HSE06 predicts that B-site germanium with a neighboring hydrogen adatom in a substrate-free single layer of h-BN (remark: depends on the cell's size; not checked against measurements) has a formation energy when neutral (from diamond-structure Ge, H2 gas and α-B) of 3.54 eV.

RPBE//rev-vdW-DF2 predicts that CH3NHCH2 adsorbed on Ni-terminated δ-Ni2Si(100) (axes b < a < c) (remark: the same calculation in rev-vdW-DF2 missed its lab check) has a formation energy (against CH4(g), NH3(g) and H2(g)) of 2.27 eV.

PBE0-D3(BJ)//ωB97X-D3(BJ) gives the gas-phase ion-pair formation e⁻ + BMe2Et → BMeEt⁺ + CH3⁻ + e⁻ (remark: not checked against measurements) a thermochemical threshold energy at 0 K of 10.35 eV.

r2SCAN gives a Zn atom (bonded to 4 O; 3.69 Å from the defect) at an O vacancy (charge 0; the missing O was bonded to 2 In and 1 Zn; nearest metals In at 1.7 Å, Zn at 1.7 Å, In at 1.8 Å, Zn at 3.4 Å and Zn at 3.5 Å) in amorphous indium-zinc oxide (1:1 In:Zn) (remark: such values missed their lab check; a learned potential made the glass) a quadrupole coupling C_Q of ⁶⁷Zn of -20.0 MHz and a field-gradient asymmetry η of 0.50.

RPBE-D3//r2SCAN+rVV10 predicts that H2S adsorbed at the a-HfO2 surface with an F density of 6.7 per nm² (molecularly adsorbed at 0.84 per nm²) (remark: not checked against measurements; one small patch, and a learned potential made the glass; the surface is metastable, as it has a lower form) has an adsorption energy (negative if bound) of -0.73 eV.

r2SCAN predicts that a Zn atom (bonded to 4 O; 2.65 Å from the defect) at interstitial H (charge +1; as a hydroxyl; nearest metals Ga at 2.4 Å, In at 2.6 Å, Zn at 2.7 Å, Zn at 2.7 Å and Ga at 2.9 Å) in a-InGaZnO4 model prepared by cooling at 3 K/ps (remark: such values missed their lab check; a learned potential made the glass) has a quadrupole coupling C_Q of ⁶⁷Zn of -15.0 MHz and a field-gradient asymmetry η of 0.49.

r2SCAN predicts that a Zn atom (bonded to 4 O; 3.92 Å from the defect) at interstitial H (charge -1; as H on metal; nearest metals Zn at 1.7 Å, Zn at 1.7 Å, Zn at 2.5 Å, Zn at 2.7 Å and Zn at 2.8 Å) in amorphous In-Zn oxide (In:Zn = 1:3) (remark: such values missed their lab check; a learned potential made the glass; usually not the lowest form at this charge) has a quadrupole coupling C_Q of ⁶⁷Zn of 14.9 MHz and a field-gradient asymmetry η of 0.61.

RPBE ΔSCF on r2SCAN+rVV10 geometries gives a Si atom (in BrSi; bonded to Br, and to 2 Ru of the surface) of reacted SiBr4 (split into BrSi (on Ru), 2 × Br (on Al and Ru) and Br (on Ru)) on bare RuAl(110) (coverage 1.00 per nm²) (remark: not checked against measurements; other products may be lower) a core-level Si 2p3/2 binding-energy shift (relative to Si bonded to 4 Br in gaseous SiBr4, after adding the adsorbate-free surface's work function) of -5.05 eV.

PBEsol on r2SCAN+rVV10 geometries predicts that a Pbcn Hf0.5Zr0.5O2 (111) slab in vacuum (5 cation layers) (Miller indices referred to a 4.9 × 5.7 × 5.2 Å cell, alternating Hf and Zr planes, clean surface) (remark: not checked against measurements; it may have no barrier to the lower form; only metastable) has a surface energy (mean of both faces) of 1.3 J/m², an energy relative to the bulk monoclinic (P21/c) phase of 538.7 meV per cation and a magnitude of the difference between its faces' vacuum levels of 0.14 eV.

TASK gives oxygen vacancy (V_O) close to the interface between amorphous Al2O3 and amorphous InGa3Zn2O8 (5.2 Å from interface 1 on the amorphous Al2O3 side) (remark: one site in one model; one charge is only metastable; the same calculation in HSE06 missed its lab check) a transition level above valence band of amorphous InGa3Zn2O8 (+1/0) of 3.14 eV.

harmonic transition-state theory on r2SCAN+rVV10//rev-vdW-DF2 predicts that the surface step CH2CHCHCH2* + O* → CH2CHCHCH* + OH* on the (10-15) face of ruthenium (remark: the same calculation in rev-vdW-DF2 missed its lab check on barriers) has a log10 of the forward rate constant in s⁻¹ (200 °C, per site at unit coverages) of -6.4, a log10 of the forward rate constant in s⁻¹ (300 °C, per site at unit coverages) of -3.0, a log10 of the forward rate constant in s⁻¹ (400 °C, per site at unit coverages) of -0.7 and a log10 of the backward rate constant in s⁻¹ (300 °C, per site at unit coverages) of 1.5.

LDA predicts that lanthanum-doped wurtzite Al0.67Sc0.33N (16.7% of cation sites) ((0001)-oriented film at +1% biaxial strain, single Al24Sc16La8N48 special quasirandom structure, monodomain) (remark: the same calculation in r2SCAN+rVV10 missed its lab check) has a piezoelectric constant d33,f of a clamped film (along its normal) of 14.61 pm/V.

ωB97X-D3(BJ) predicts that gaseous Mn(OH)⁻ (sextet, anion of: hydroxomanganese) has a harmonic wavenumber (mode 1 of 3 in ascending order) of 443 cm-1, a harmonic wavenumber (mode 2 of 3 in ascending order) of 501 cm-1 and a harmonic wavenumber (mode 3 of 3 in ascending order) of 3884 cm-1.

a collision-limit estimate on r2SCAN-D4//PBE0-D3(BJ) predicts that the gas-phase reaction Ru(CO)4(PF3) → Ru(CO)3(PF3) + CO (remark: not checked against measurements) has a log10 of an upper bound on the high-pressure rate constant in s⁻¹ (200 °C) of 0.4, a log10 of an upper bound on the high-pressure rate constant in s⁻¹ (300 °C) of 3.4 and a log10 of an upper bound on the high-pressure rate constant in s⁻¹ (400 °C) of 5.5.

rev-vdW-DF2 predicts that OCCHCO(a) → CHCO(a) + CO(a) on the cobalt (0001) surface (remark: this method missed its lab check) has an activation barrier from the adsorbed reactant of 0.45 eV.

r2SCAN ΔSCF on r2SCAN+rVV10 geometries predicts that a Cl atom (bonded to Al, and to Al of the surface) of intact adsorbed AlMe2Cl on bare (110) face of NiAl (adsorption density 1.08 nm⁻²) (remark: not checked against measurements) has a core-level Cl 2p3/2 binding-energy shift (relative to Cl bonded to Al in gaseous AlMe2Cl, after adding the adsorbate-free surface's work function) of -1.87 eV, an initial-state part of the Cl 2p3/2 shift (relative to Cl bonded to Al in gaseous AlMe2Cl, after adding the adsorbate-free surface's work function) of 0.85 eV and a final-state (screening) part of the Cl 2p3/2 shift (relative to Cl bonded to Al in gaseous AlMe2Cl, after adding the adsorbate-free surface's work function) of -2.72 eV.